Crystal  System  Theory  Result
gaseous P(SH)2  name: bis(sulfanyl)phosphorus  ωB97M-V//ωB97X-D3(BJ)  P 3p share of the orbital emptied by vertical ionization 64 %; S 3p share of the orbital emptied by vertical ionization 34 %; root-mean-square radius of the orbital emptied by vertical ionization 1.9 Å
gaseous Ir(PF3)4  name: tetrakis(trifluorophosphine)iridium  ωB97M-V//ωB97X-D3(BJ)  P 3p share of the orbital emptied by vertical ionization 34 %; Ir 5d share of the orbital emptied by vertical ionization 23 %; P 3s share of the orbital emptied by vertical ionization 16 %; F 2p share of the orbital emptied by vertical ionization 12 %; share of the orbital emptied by vertical ionization that lies outside the free atoms' occupied shells 13 %; root-mean-square radius of the orbital emptied by vertical ionization 2.0 Å